We ran DFT-PBEsol on Yb-doped wurtzite GaN with Yb on 25% of cation sites (cell and ions relaxed to zero stress, single Ga$_{36}$Yb$_{12}$N$_{48}$ SQS cell) (remark: not checked against measurements) and found that its k$_{t}$^2 is 7.9 %.

We ran DFT-PBEsol on wurtzite AlN with 4.17% B and 4.17% Lu on the cation sublattice (cell and ions relaxed to zero stress, single Al$_{44}$B$_{2}$Lu$_{2}$N$_{48}$ SQS cell) (remark: the same calculation in r2SCAN+rVV10 missed its lab check) and found that its k$_{t}$^2 is 7.6 %.

When Gd-doped wurtzite Al$_{0.75}$Sc$_{0.25}$N with Gd on 8.33% of cation sites (cell and ions relaxed to zero stress, single Al$_{32}$Sc$_{12}$Gd$_{4}$N$_{48}$ SQS cell) is calculated with r2SCAN+rVV10 (remark: this method missed its lab check), the k$_{t}$^2 is 16.5 %.

When wurtzite GaN with Mg on 8.33% of the cation sites and Si on 8.33% of the cation sites ((0001) film at -2% biaxial strain, one quasi-random Ga40Mg4Si4N48 cell) is calculated with DFT (r2SCAN) (remark: not checked against measurements), the k$_{t}$^2 is 0.6 %.

We ran r2SCAN+rVV10 on Gd-doped wurtzite AlN with Gd on 33.3% of cation sites ((0001) film, in-plane biaxial strain -1%, a single quasi-random Al$_{32}$Gd$_{16}$N$_{48}$ configuration) (remark: this method missed its lab check) and found that its k$_{t}$^2 is 7.9 %.

We ran DFT-PBEsol on wurtzite AlN with 16.7% Ca and 16.7% Si on the cation sublattice ((0001) film, in-plane biaxial strain -1%, a single quasi-random Al$_{32}$Ca$_{8}$Si$_{8}$N$_{48}$ configuration) (remark: the same calculation in r2SCAN+rVV10 missed its lab check; functionals disagree widely) and found that its k$_{t}$^2 is 3.2 %.

When wurtzite GaN with 25% Zn and 25% Hf on the cation sublattice (cell and ions relaxed to zero stress, single Ga$_{24}$Zn$_{12}$Hf$_{12}$N$_{48}$ SQS cell) is calculated with r2SCAN+rVV10 (remark: not checked against measurements), the k$_{t}$^2 is 17.9 %.

When wurtzite AlN with 4.17% Li and 4.17% Ta on the cation sublattice (cell and ions relaxed to zero stress, single Al$_{44}$Li$_{2}$Ta$_{2}$N$_{48}$ SQS cell) is calculated with DFT-PBEsol (remark: the same calculation in r2SCAN+rVV10 missed its lab check), the k$_{t}$^2 is 10.5 %.

We ran DFT (r2SCAN) on Lu-doped wurtzite Al$_{0.75}$Sc$_{0.25}$N with Lu on 8.33% of cation sites (cell and ions relaxed to zero stress, single Al$_{32}$Sc$_{12}$Lu$_{4}$N$_{48}$ SQS cell) (remark: the same calculation in r2SCAN+rVV10 missed its lab check) and found that its k$_{t}$^2 is 17.4 %.

When wurtzite AlN with Yb on 25% of the cation sites (stress-free, one quasi-random Al36Yb12N48 cell) is calculated with DFT (LDA) (remark: the same calculation in r2SCAN+rVV10 missed its lab check), the k$_{t}$^2 is 15.3 %.

When wurtzite GaN with 4.17% Zn and 4.17% Ti on the cation sublattice (cell and ions relaxed to zero stress, single Ga$_{44}$Zn$_{2}$Ti$_{2}$N$_{48}$ SQS cell) is calculated with hybrid DFT (HSE06) (remark: not checked against measurements), the k$_{t}$^2 is 1.6 %.

We ran DFT (LDA) on Dy-doped wurtzite GaN with Dy on 16.7% of cation sites (cell and ions relaxed to zero stress, single Ga$_{40}$Dy$_{8}$N$_{48}$ SQS cell) (remark: not checked against measurements) and found that its k$_{t}$^2 is 5.1 %.

When Y-doped wurtzite GaN with Y on 16.7% of cation sites ((0001) film, in-plane biaxial strain -2%, a single quasi-random Ga$_{40}$Y$_{8}$N$_{48}$ configuration) is calculated with DFT (LDA) (remark: not checked against measurements), the k$_{t}$^2 is 2.5 %.

We ran r2SCAN+rVV10 on wurtzite GaN with Sc on 33.3% of the cation sites, with the dopants confined to every second basal plane (stress-free, Ga32Sc16N48 cell) (remark: not checked against measurements) and found that its k$_{t}$^2 is 5.7 %.

We ran r2SCAN+rVV10 on Gd-doped wurtzite GaN with Gd on 33.3% of cation sites (cell and ions relaxed to zero stress, single Ga$_{32}$Gd$_{16}$N$_{48}$ SQS cell) (remark: not checked against measurements) and found that its k$_{t}$^2 is 7.8 %.

When wurtzite Al0.67Sc0.33N with Ga on 50% of the cation sites (stress-free, one quasi-random Ga24Sc16Al8N48 cell) is calculated with r2SCAN+rVV10 (remark: this method missed its lab check), the k$_{t}$^2 is 11.8 %.

We ran DFT-PBEsol on B-doped wurtzite Al$_{0.67}$Sc$_{0.33}$N with B on 8.33% of cation sites ((0001) film, in-plane biaxial strain -3%, a single quasi-random Al$_{28}$Sc$_{16}$B$_{4}$N$_{48}$ configuration) (remark: the same calculation in r2SCAN+rVV10 missed its lab check) and found that its k$_{t}$^2 is 7.3 %.

We ran hybrid DFT (HSE06) on wurtzite AlN with 16.7% Be and 16.7% Hf on the cation sublattice (cell and ions relaxed to zero stress, single Al$_{32}$Be$_{8}$Hf$_{8}$N$_{48}$ SQS cell) (remark: the same calculation in r2SCAN+rVV10 missed its lab check) and found that its k$_{t}$^2 is 15.8 %.

We ran DFT (r2SCAN) on wurtzite AlN with 8.33% Li and 16.7% Si on the cation sublattice (cell and ions relaxed to zero stress, single Al$_{36}$Si$_{8}$Li$_{4}$N$_{48}$ SQS cell) (remark: the same calculation in r2SCAN+rVV10 missed its lab check) and found that its k$_{t}$^2 is 5.6 %.

When wurtzite Al$_{0.67}$Sc$_{0.33}$N with 4.17% Mg and 4.17% Hf on the cation sublattice (cell and ions relaxed to zero stress, single Al$_{28}$Sc$_{16}$Hf$_{2}$Mg$_{2}$N$_{48}$ SQS cell) is calculated with DFT (LDA) (remark: the same calculation in r2SCAN+rVV10 missed its lab check), the k$_{t}$^2 is 33.2 %.

We ran DFT-PBEsol on wurtzite GaN with Zn on 8.33% of the cation sites and Ti on 8.33% of the cation sites ((0001) film at 0% biaxial strain, one quasi-random Ga40Zn4Ti4N48 cell) (remark: not checked against measurements) and found that its k$_{t}$^2 is 1.9 %.

We ran r2SCAN+rVV10 on wurtzite AlN with Dy on 16.7% of the cation sites (stress-free, one quasi-random Al40Dy8N48 cell) (remark: this method missed its lab check) and found that its k$_{t}$^2 is 8.9 %.

When wurtzite Al0.67Sc0.33N with Ga on 16.7% of the cation sites ((0001) film at +2% biaxial strain, one quasi-random Al24Sc16Ga8N48 cell) is calculated with DFT (LDA) (remark: the same calculation in r2SCAN+rVV10 missed its lab check), the k$_{t}$^2 is 34.6 %.

We ran DFT (r2SCAN) on In-doped wurtzite GaN with In on 33.3% of cation sites ((0001) film, in-plane biaxial strain 0%, a single quasi-random Ga$_{32}$In$_{16}$N$_{48}$ configuration) (remark: not checked against measurements) and found that its k$_{t}$^2 is 2.4 %.